First-principles data

DFT (r2SCAN) run on Cu (Fm-3m), In-Pd pair (In on Cu's site and Pd on Cu's site), 108-site supercell finished: In-Pd distance (in the most stable configuration found) = 2.63 Å